Simulation summary

monoclinic Ca$_2$SbBr [C2/c, No. 15]; r2SCAN+rVV10; d$_{NN}$(Ca–Sb): 3.06 Å; d$_{NN}$(Ca–Br): 3.15 Å
rhombohedral Sc$_2$Ag$_4$In [R$\bar{3}$m, No. 166]; DFT (r2SCAN); nearest-neighbour Ag–Ag distance: 2.82 Å; d$_{NN}$(Sc–Ag): 2.83 Å; d$_{NN}$(Ag–In): 2.85 Å
triclinic NaGaSi$_3$O$_8$ [P$\bar{1}$, No. 2]; DFT (r2SCAN); d$_{NN}$(Si–O): 1.60 Å; d$_{NN}$(Ga–O): 1.81 Å; d$_{NN}$(Na–O): 2.37 Å
Mg2Ga3Al2 [P-1]; DFT (r2SCAN); d$_{NN}$(Ga–Al): 2.73 Å; d$_{NN}$(Mg–Ga): 2.89 Å
monoclinic RbTlS$_5$ [Cm, No. 8]; r2SCAN+rVV10; nearest-neighbour S–S distance: 2.05 Å; d$_{NN}$(Tl–S): 3.00 Å; d$_{NN}$(Rb–S): 3.29 Å
trigonal AcRhPuO$_6$ [P312, No. 149]; r2SCAN+U; d$_{NN}$(Rh–O): 2.02 Å; d$_{NN}$(Pu–O): 2.10 Å; d$_{NN}$(Ac–O): 2.51 Å
tetragonal HfCu$_2$Al$_5$ [I4/mmm, No. 139]; DFT (r2SCAN); d$_{NN}$(Cu–Al): 2.51 Å; d$_{NN}$(Hf–Al): 2.86 Å
GdLuSb2 [R-3m]; r2SCAN+rVV10; d$_{NN}$(Lu–Sb): 3.04 Å; d$_{NN}$(Gd–Sb): 3.10 Å
monoclinic V$_9$Mn$_2$ [C2/m, No. 12]; DFT (r2SCAN); d$_{NN}$(V–Mn): 2.46 Å; nearest-neighbour V–V distance: 2.49 Å
tetragonal RbKOs$_2$O$_8$ [I$\bar{4}$m2, No. 119]; DFT (r2SCAN); d$_{NN}$(Os–O): 1.74 Å; d$_{NN}$(K–O): 2.76 Å; d$_{NN}$(Rb–O): 2.81 Å
tetragonal La$_2$MgIr$_4$Sn$_3$ [P$\bar{4}$m2, No. 115]; DFT (r2SCAN); d$_{NN}$(Ir–Sn): 2.62 Å; d$_{NN}$(Mg–Ir): 2.69 Å; d$_{NN}$(La–Ir): 3.34 Å
monoclinic CrFe$_3$Pd$_6$ [P2$_1$/m, No. 11]; DFT (r2SCAN); nearest-neighbour Fe–Fe distance: 2.60 Å; d$_{NN}$(Fe–Pd): 2.63 Å; d$_{NN}$(Cr–Pd): 2.65 Å
hexagonal Y$_2$NiP$_2$ [P6$_3$/mmc, No. 194]; DFT (r2SCAN); d$_{NN}$(Ni–P): 2.27 Å; d$_{NN}$(Y–P): 2.81 Å
orthorhombic HfPdAu [Cmmm, No. 65]; DFT (r2SCAN); nearest-neighbour Pd–Pd distance: 2.79 Å; d$_{NN}$(Hf–Pd): 2.83 Å; nearest-neighbour Au–Au distance: 2.85 Å
rhombohedral NaSr$_2$InBr$_6$ [R3, No. 146]; r2SCAN+rVV10; d$_{NN}$(Na–Br): 2.96 Å; d$_{NN}$(Sr–Br): 3.00 Å; d$_{NN}$(In–Br): 3.18 Å
cubic Ti$_2$MnRh [Fm$\bar{3}$m, No. 225]; DFT (r2SCAN); d$_{NN}$(Ti–Mn): 2.62 Å; d$_{NN}$(Ti–Rh): 2.62 Å
tetragonal CoPt$_{12}$Cu$_3$ [P4/mmm, No. 123]; DFT (r2SCAN); d$_{NN}$(Co–Pt): 2.73 Å; d$_{NN}$(Pt–Cu): 2.73 Å; nearest-neighbour Pt–Pt distance: 2.73 Å
triclinic C$_{24}$H$_{30}$N$_8$NiO$_{12}$ [P$\bar{1}$, No. 2]; r2SCAN+rVV10; d$_{NN}$(N–H): 1.02 Å; d$_{NN}$(C–H): 1.08 Å; d$_{NN}$(O–N): 1.22 Å; d$_{NN}$(C–O): 1.25 Å; nearest-neighbour C–C distance: 1.39 Å; d$_{NN}$(Ni–N): 2.03 Å
monoclinic Sc$_4$As$_2$PSe [P2/m, No. 10]; DFT (r2SCAN); d$_{NN}$(Sc–As): 2.68 Å; d$_{NN}$(Sc–P): 2.68 Å; d$_{NN}$(Sc–Se): 2.75 Å
triclinic C$_{10}$H$_{14}$N$_2$O$_5$ [P1, No. 1]; r2SCAN+rVV10; d$_{NN}$(H–O): 0.97 Å; d$_{NN}$(H–N): 1.03 Å; d$_{NN}$(C–H): 1.09 Å; d$_{NN}$(C–O): 1.23 Å; nearest-neighbour C–C distance: 1.35 Å; d$_{NN}$(C–N): 1.37 Å
trigonal Cd$_5$O$_4$(OH)$_2$ [P$\bar{3}$m1, No. 164]; r2SCAN+rVV10; d$_{NN}$(O–H): 0.96 Å; d$_{NN}$(Cd–O): 2.27 Å
tetragonal Sm$_2$Hf$_2$O$_5$S$_2$ [I4/mmm, No. 139]; DFT (r2SCAN); d$_{NN}$(Hf–O): 1.94 Å; d$_{NN}$(Sm–O): 2.53 Å; d$_{NN}$(Sm–S): 2.92 Å
cubic LiTaOsGe [F$\bar{4}$3m, No. 216]; DFT (r2SCAN); d$_{NN}$(Li–Ge): 2.65 Å; d$_{NN}$(Li–Ta): 2.65 Å; d$_{NN}$(Ta–Os): 2.65 Å
Cs2KVI6 [C2/m]; r2SCAN+U+rVV10; d$_{NN}$(V–I): 2.78 Å; d$_{NN}$(K–I): 3.30 Å; d$_{NN}$(Cs–I): 3.86 Å
orthorhombic YFe$_6$Zn$_6$ [Immm, No. 71]; DFT (r2SCAN); nearest-neighbour Fe–Fe distance: 2.47 Å; d$_{NN}$(Fe–Zn): 2.53 Å; nearest-neighbour Zn–Zn distance: 2.57 Å; d$_{NN}$(Y–Zn): 3.00 Å
tetragonal V$_2$Ga$_3$ [P4/m, No. 83]; DFT (r2SCAN); nearest-neighbour Ga–Ga distance: 2.53 Å; d$_{NN}$(V–Ga): 2.54 Å
tetragonal CaLa$_3$Ga$_4$ [P4/mmm, No. 123]; DFT (r2SCAN); d$_{NN}$(Ca–Ga): 3.22 Å; d$_{NN}$(La–Ga): 3.22 Å
monoclinic MnCrCl$_6$ [C2, No. 5]; r2SCAN+U+rVV10; d$_{NN}$(Mn–Cl): 2.29 Å; d$_{NN}$(Cr–Cl): 2.32 Å
orthorhombic KCeFeS$_3$ [Cmcm, No. 63]; r2SCAN+rVV10; d$_{NN}$(Fe–S): 2.30 Å; d$_{NN}$(Ce–S): 2.80 Å; d$_{NN}$(K–S): 3.22 Å
tetragonal MgCoSn$_4$ [I4/mcm, No. 140]; DFT (r2SCAN); d$_{NN}$(Co–Sn): 2.81 Å; d$_{NN}$(Mg–Co): 2.93 Å
tetragonal NiAu$_2$Zn [P4/mmm, No. 123]; DFT (r2SCAN); d$_{NN}$(Au–Zn): 2.72 Å; d$_{NN}$(Ni–Au): 2.72 Å
rhombohedral Zn$_{13}$Al$_2$ [R$\bar{3}$m, No. 166]; DFT (r2SCAN); nearest-neighbour Zn–Zn distance: 2.47 Å; d$_{NN}$(Zn–Al): 2.61 Å